Computed values

An O atom (bonded to 3 In at 2.02 to 2.05 Å; 3.1 Å from the defect's centre; 3.0 Å into the amorphous In2O3 from the interface) at an In vacancy with added 3 H (charge +2; 3.5 Å into the amorphous In2O3 from the interface) in a stack of HfO2 on In2O3 (both amorphous) was studied in PBEsol ΔSCF on HSE06 geometries (remark: atoms' shifts narrowly missed their lab check; one small model of the interface; includes a wider rearrangement of the stack), where its O 1s CLS vs. the same atom with the defect absent equals -0.23 eV, its initial-state component of the O 1s CLS vs. the same atom in the defect-free cell equals -0.38 eV and its core-hole screening contribution to the O 1s shift with respect to the same atom in the absence of the defect equals 0.15 eV. An O atom (bonded to 4 Hf at 2.13 to 2.37 Å; 2.1 Å from the defect's centre; 5.2 Å into the monoclinic HfO2 from the interface) at an O vacancy (charge +2; 5.9 Å into the monoclinic HfO2 from the interface) in a stack of monoclinic-phase (001) HfO2 on top of a-SiO2 was studied in PBEsol ΔSCF on HSE06 geometries (remark: atoms' shifts narrowly missed their lab check; one small model of the interface), where its O 1s binding energy shift with respect to the average peak position within the monoclinic HfO2 without the defect equals 0.98 eV, its O 1s initial-state BE shift relative to the average for atoms inside pristine monoclinic HfO2 equals 1.08 eV and its final-state component of the O 1s CLS vs. the mean line in the interior of pristine m-HfO2 equals -0.10 eV. Hf-site Sr neighboring a H interstitial defect in m-hafnia (charge -1, atom: O with 1 H at 0.97 Å, 2 Hf at 2.10 to 2.20 Å, 1 Sr at 2.35 Å and 1 O at 2.54 Å, 1.0 Å from the defect) was studied in PBEsol ΔSCF on r2SCAN geometries (remark: such values missed their lab check), where its O 1s XPS chemical shift vs. the equivalent site in the defect-free crystal equals 1.54 eV and its O 1s core-level binding energy shift relative to the average over O sites in the perfect crystal equals 1.30 eV. An O atom (in C5MoO5; bonded to C; one of 5 alike) of reacted Mo(CO)6 (split into C5MoO5 (on Cu) and CO (on Cu)) on clean Cu(100) surface (0.99 nm⁻² coverage) was studied in r2SCAN ΔSCF on r2SCAN+rVV10 geometries (remark: not checked against measurements; other products may be lower), where its O 1s XPS chemical shift (work function of the adsorbate-free surface added) from O bound to C in gas-phase molybdenum hexacarbonyl equals -3.06 eV, its initial-state part of the O 1s shift (relative to O bonded to C in gaseous hexacarbonylmolybdenum, after adding the adsorbate-free surface's work function) equals -0.51 eV and its final-state (screening) part of the O 1s shift (relative to O bonded to C in gaseous hexacarbonylmolybdenum, after adding the adsorbate-free surface's work function) equals -2.55 eV. Within PBEsol ΔSCF on HSE06 geometries, an O atom (bonded to 3 Si at 1.75 to 1.85 Å; 0.1 Å from the defect's centre; 0.3 Å into the amorphous Si4O5N2 from the interface) at an N vacancy (charge +1; 0.4 Å into the amorphous Si4O5N2 from the interface) in a stack of Si4O5N2 on Si(001) (remark: atoms' shifts narrowly missed their lab check; one small model of the interface; atoms move off their sites) is found to have an O 1s CLS vs. the same atom with the defect absent of 1.77 eV, an initial-state component of the O 1s CLS vs. the same atom in the defect-free cell of 2.17 eV and a core-hole screening contribution to the O 1s shift with respect to the same atom in the absence of the defect of -0.40 eV. An O atom (of a hydroxyl; neighbours In at 2.26 Å (which has 6 O), In at 2.30 Å (5 O), In at 2.33 Å (6 O); H at 1.007 Å; 1.01 Å from the defect) at interstitial H (charge +1; as a hydroxyl; nearest metals In at 2.6 Å, In at 2.7 Å, In at 2.8 Å, In at 2.9 Å and In at 3.0 Å) in amorphous In-Zn oxide (In:Zn = 5:1) was studied in HSE06 ΔSCF on r2SCAN geometries (remark: a learned potential made the glass; without the cell's charged background, about 0.2 eV higher per unit of positive charge), where its ΔE_B(O 1s) with respect to the pristine-film O average equals 1.25 eV. Within RPBE ΔSCF on r2SCAN+rVV10 geometries, an O atom (in CHO2; bonded to C, and to 3 Ti of the surface; one of 2 alike) of reacted HCOOH (split into CHO2 (on Ti) and H (on Ti)) on clean Ti(0001) surface (0.84 nm⁻² coverage) (remark: not checked against measurements; other products may be lower) is found to have a ΔBE(O 1s) vs. O bonded to C in HCOOH(g) (adsorbate-free surface work function Φ added) of -2.35 eV. Within LAK ΔSCF on r2SCAN geometries, an O atom (neighbours Zn at 1.96 Å (which has 4 O), In at 2.15 Å (5 O), In at 2.15 Å (4 O), Zn at 2.21 Å (5 O); 2.2 Å from the defect) at an O vacancy (charge +2; the missing O was bonded to 1 In and 3 Zn; nearest metals Zn at 2.0 Å, Zn at 2.1 Å, Zn at 2.5 Å, In at 2.8 Å and In at 2.9 Å) in a-InZnO (In:Zn = 1:2) (remark: not checked against measurements; a learned potential made the glass; includes a lasting rearrangement of the glass; without the cell's charged background, about 0.2 eV higher per unit of positive charge) is found to have a ΔE_B(O 1s) with respect to the pristine-film O average of 0.43 eV. Within PBEsol ΔSCF on HSE06 geometries, an O atom (bonded to 3 Al at 1.78 to 1.93 Å; 2.3 Å from the defect's centre; 4.3 Å into the amorphous Al2O3 from the interface) at an O vacancy (charge 0; 2.6 Å into the amorphous Al2O3 from the interface) in a stack of amorphous Al2O3 on (-201) β-Ga2O3 (remark: atoms' shifts narrowly missed their lab check; one small model of the interface; the glass has partly ordered; includes this model's interface dipole) is found to have a total O 1s core-level shift referenced to the mean line of defect-free β-Ga2O3 of -0.49 eV, an initial-state part of the O 1s shift (relative to the mean line inside the β-Ga2O3 without the defect) of -1.08 eV and a final-state (screening) part of the O 1s shift (relative to the mean line inside the β-Ga2O3 without the defect) of 0.59 eV. A surface O atom (bonded to H and 2 La, and to Ti of the adsorbate; 0.1 Å above the adsorbate-free surface's top heavy atom) beside the adsorbed product of the step O-H* + Ti(NMe2)4 → O-Ti(NMe2)3* + HNMe2 on (0001) face of hexagonal-phase La2O3 after hydroxylation, with OH at an areal density of 10.0 nm⁻² (0.83 nm⁻² coverage) was studied in PBEsol ΔSCF on r2SCAN+rVV10 geometries (remark: its lab check passed, but had no case like this; one of several forms of this termination; the surface is metastable, as it has a lower form; the substrate's O line converged slowly; the product may have lower forms; a little less sure, as it converged slowly), where its XPS chemical shift of O 1s from the substrate component equals 2.20 eV. The O atom (of those within 4 Å) whose 1s level changes most at an O vacancy (charge 0) in amorphous In-Ga-Zn oxide (In:Ga:Zn = 1:4:1) was studied in HSE06 ΔSCF on r2SCAN geometries (remark: not checked against measurements; a learned potential made the glass; some sites may ionize in a larger cell; some sites include a lasting rearrangement of the glass), where its O 1s XPS binding-energy shift from the element's average in the defect-free film (mean over the 3 sites with a bonding environment of 1 In, 1 Ga and 1 Zn) equals -0.69 eV. Within PBEsol ΔSCF on HSE06 geometries, an O atom (bonded to 4 Hf at 2.06 to 2.50 Å; 2.6 Å from the defect's centre; 4.3 Å into the amorphous HfO2 from the interface) at an O vacancy (charge 0; 5.1 Å into the amorphous HfO2 from the interface) in a stack of HfO2 on Al2O3 (both amorphous) (remark: atoms' shifts narrowly missed their lab check; one small model of the interface) is found to have an O 1s chemical shift from the average binding energy in the bulk-like region of the amorphous HfO2 in the absence of the defect of -0.04 eV, an initial-state term of the O 1s XPS chemical shift, measured from the mean peak position within the amorphous HfO2 layer of the model without the defect of 0.08 eV and a final-state term in ΔE_B(O 1s), taking the interior mean of the defect-free amorphous HfO2 as zero of -0.12 eV. Zr-site Mg neighboring an O-site vacancy in monoclinic zirconium dioxide (charge -2, on the O site with 4 Zr at 2.15 to 2.27 Å, atom: O with 2 Zr at 2.00 to 2.09 Å and 1 Mg at 2.02 Å, 2.0 Å from the defect) was studied in PBEsol ΔSCF on r2SCAN geometries (remark: such values missed their lab check), where its O 1s XPS chemical shift vs. the equivalent site in the defect-free crystal equals -0.74 eV and its O 1s core-level binding energy shift relative to the average over O sites in the perfect crystal equals -0.97 eV. Sc-site Zr neighboring Sc-site Zr in cubic scandia in No. 206 (charge 0, on the Sc site with 6 O at 2.08 to 2.16 Å, atom: O with 2 Sc at 2.05 to 2.16 Å and 2 Zr at 2.09 to 2.11 Å, 2.1 Å from the defect) was studied in PBEsol ΔSCF on r2SCAN geometries (remark: such values missed their lab check), where its O 1s XPS chemical shift relative to the defect-free host equals 0.47 eV. Within PBEsol ΔSCF on r2SCAN+rVV10 geometries, an O atom (in C6MoO6; bonded to C, and to 3 Ta of the surface; one of 2 alike) of reacted Mo(CO)6 (split into C5MoO5 (on Ta) and CO (on Ta)) on bare θ-TaN(0001), ending in Ta (1.12 nm⁻² coverage) (remark: not checked against measurements; the surface is metastable, as it has a lower form; other products may be lower) is found to have an O 1s XPS chemical shift (work function of the adsorbate-free surface added) from O bound to C in gas-phase molybdenum hexacarbonyl of -1.92 eV. An O atom (neighbours Ga at 1.85 Å (which has 4 O), Ga at 1.88 Å (5 O), Ga at 1.99 Å (5 O)) in amorphous phase of In-Ga-Zn-O with 3:1:1 cation stoichiometry (undefected host, quenched structure no. 7) was studied in HSE06 ΔSCF on r2SCAN geometries (remark: not checked against measurements; a learned potential made the glass), where its ΔE_B(O 1s) with respect to the pristine-film O average equals 0.27 eV.